DFT results

Q: What does WC give for SbTaO4 (space group I41/a)?
A: The hole mass (harmonic mean over directions) is 1.061 m_e.

Q: What does r²SCAN give for LiN3 (space group R-3m) (remark: doubtful)?
A: The hole mass (harmonic mean over directions) is 2.016 m_e.